Computed values

| Compound | Symmetry | Case | Functional | Remark | Work function [eV] | experiment |
|---|---|---|---|---|---|---|
| cubic Ni | Fm-3m | (112) facet, off-cut from (111), not reconstructed | DFT (PBEsol) | not checked against measurements | 4.9 | Ni (fcc, Fm-3m): work function = 5.15 eV |
| cubic W | Im-3m | (833) facet, off-cut from (211), not reconstructed | RPBE on rescaled PBEsol geometries | not checked against measurements | 4.0 | W (Im-3m): work function = 4.6 eV (approximate mid-value of reported values) |